Calculated properties

- ordered PbHf$_{0.75}$Ti$_{0.25}$O$_3$ (Pm), Sb$_\text{Pb}$ (site 3 of 3), 1 of 8 replaced: BEEF-vdW net spin moment of the cell 1.001 μB, largest spin moment on one atom 0.765 μB
- Ge$_7$C (Imm2), Mn$_\text{Ge}$ (site 5 of 7), 1 of 28 replaced: r2SCAN (remark: doubtful: the moment doesn't fit the electron count, so bands are partly filled on this k-mesh) net spin moment of the cell 3.505 μB, largest spin moment on one atom 3.549 μB
- Li2VGeO5 (P4/nmm), Bi substituting for Ge, 1 in 4: r2SCAN net spin moment of the cell 3 μB, largest spin moment on one atom 0.602 μB
- wurtzstannite CZTS, vanadium on the Sn site, 1 of 4 replaced: PBEsol net spin moment of the cell 1 μB, largest spin moment on one atom 1.001 μB
- calcium magnesium nitride (P-3m1), Si$_\text{N}$, 1 of 12 replaced: N12 net spin moment of the cell 1.001 μB, largest spin moment on one atom 0.187 μB
- Sr$_4$GeTeI$_2$ (P2/m), neutral V$_\text{I}$ (site 1 of 2), calculated in a cell of 32 atoms: r²SCAN+rVV10 net spin moment of the cell 1 μB, largest spin moment on one atom 0.026 μB
- Cs$_2$NbSBr$_5$ (I4mm), neutral Br$_\text{S}$, calculated in a cell of 36 atoms: r2SCAN net spin moment of the cell 1 μB, largest spin moment on one atom 0.747 μB
- hafnium germanate (I4$_1$/a), Cr$_\text{Ge}$, 1 of 4 replaced: r2SCAN net spin moment of the cell 2 μB, largest spin moment on one atom 1.640 μB
- ordered Mg$_{0.75}$Zn$_{0.25}$O (R3m), Ag$_\text{Mg}$ (site 2 of 6), Ag doping level: 5.56%: MVS net spin moment of the cell 1.002 μB, largest spin moment on one atom 0.382 μB
- ordered ZnSe$_{0.75}$Te$_{0.25}$ (Pmm2), Bi$_\text{Te}$, 1 of 4 replaced: MVS (remark: doubtful) net spin moment of the cell 0.996 μB
- FePt$_2$Ni (P4mm), Mn$_\text{Fe}$, 1 of 8 replaced: PBEsol (remark: doubtful) net spin moment of the cell 31.09 μB
- LiMn$_3$S$_4$F$_2$ (P-3m1), Sn$_\text{Mn}$ (next to 3 F and 3 S), 1 of 9 replaced: HISS net spin moment of the cell 33 μB, largest spin moment on one atom 4.499 μB
- KNaTeBr$_6$ (P312), neutral K$_\text{i}$, calculated in a cell of 27 atoms: PBEsol (remark: doubtful) net spin moment of the cell 0.259 μB, largest spin moment on one atom 0.033 μB
- InSiTe3 (P-31m), Mn substituting for Te, 1 in 18: HSE06+D3(BJ) net spin moment of the cell 3 μB, largest spin moment on one atom 4.218 μB
- TiSi3O8 (P3), N substituting for O (site 3 of 4), 1 in 24: r2SCAN net spin moment of the cell 1 μB, largest spin moment on one atom 0.623 μB
- α-germanium nitride, Nb$_\text{Ge}$ (site 2 of 2), 1 of 12 replaced: PBEsol net spin moment of the cell 0.944 μB, largest spin moment on one atom 0.389 μB
- hexagonal indium nitride, Fe$_\text{In}$, 1 of 18 replaced: r2SCAN net spin moment of the cell 4.996 μB, largest spin moment on one atom 3.882 μB
- lead chloride (Fm-3m), neutral Cl$_\text{i}$, calculated in a cell of 24 atoms: rVV10 net spin moment of the cell 1 μB, largest spin moment on one atom 0.355 μB
- B-Ta2O5 (C2/c), Se substituting for Ta, 1 in 12: r2SCAN net spin moment of the cell 1 μB, largest spin moment on one atom 0.166 μB
- GeS2 (I-42d), Sb substituting for Ge, 1 in 16: PBEsol+D3(BJ) net spin moment of the cell 1 μB, largest spin moment on one atom 0.175 μB
- LuH$_2$O$_2$Cl (Pnma), N$_\text{O}$ (site 2 of 2), N doping level: 6.25%: BLYP+D3 net spin moment of the cell 1 μB, largest spin moment on one atom 0.663 μB
- M-type lutetium tantalate, Ru$_\text{Lu}$, 1 of 4 replaced: MS-B86bl net spin moment of the cell 1 μB, largest spin moment on one atom 0.868 μB
- Cs$_2$MnCl$_6$ (Fm-3m), neutral V$_\text{Cs}$, calculated in a cell of 36 atoms: PBEsol net spin moment of the cell 13 μB, largest spin moment on one atom 2.753 μB
- CaTi2O4-type magnesium aluminate, Co$_\text{Al}$, 1 of 20 replaced: PBEsol net spin moment of the cell 4 μB, largest spin moment on one atom 2.817 μB
- Ca$_2$TiPd$_3$Sb$_4$ (C222), P$_\text{Sb}$ (site 1 of 3), 1 of 12 replaced: AM05 (remark: doubtful) net spin moment of the cell 0.033 μB, largest spin moment on one atom 0.010 μB
- RuAl$_2$ (I4/mmm), Sb$_\text{Ru}$, 1 of 9 replaced: PBEsol (remark: doubtful: the moment doesn't fit the electron count, so bands are partly filled on this k-mesh) net spin moment of the cell 0.628 μB, largest spin moment on one atom 0.134 μB
- HfZr3O8 (C222), Nb substituting for Zr (site 1 of 2), 1 in 12: PBEsol (remark: doubtful: the moment doesn't fit the electron count, so bands are partly filled on this k-mesh) net spin moment of the cell 0.778 μB, largest spin moment on one atom 0.371 μB
- AgBiCr$_2$O$_8$ (I-4), vanadium on the Cr site (site 1 of 2), 1 of 8 replaced: r²SCAN+rVV10 net spin moment of the cell 1 μB, largest spin moment on one atom 0.195 μB
- zinc-blende GaN (F-43m), Au substituting for Ga, 1 in 16: BEEF-vdW net spin moment of the cell 1.999 μB, largest spin moment on one atom 0.479 μB
- Sr$_2$AsCl (R-3m), neutral As$_\text{i}$, calculated in a cell of 28 atoms: r2SCAN net spin moment of the cell 1 μB, largest spin moment on one atom 0.193 μB
- SnGe14Si (R3m), neutral Ge vacancy (site 9 of 14), 48-atom cell: HSE06 (remark: doubtful) net spin moment of the cell 0.000 μB
- bismuth ferrite (R-3), Sb$_\text{Bi}$, 1 of 8 replaced: r2SCAN net spin moment of the cell 0.002 μB, largest spin moment on one atom 4.070 μB